Formula, Space group, System, Theory, Electron affinity [eV]
potassium hexafluoroarsenate(V) (KAsF₆), R3̄m, "(112̄0) surface plane, 15.0 Å thick film", rVV10, 4.19